DFT results

When the (100) surface plane of wurtzite-derived zinc silicon nitride (7.9 Å thick) is calculated with DFT (PBEsol), the EA is 3.56 eV.
When the (0001) surface plane of trigonal tin(IV) oxide [P3121, No. 152] (8.3 Å thick) is calculated with DFT (PBEsol), the EA is 5.63 eV. When SnO2 (P42/mnm) is measured, the electron affinity is 5 eV.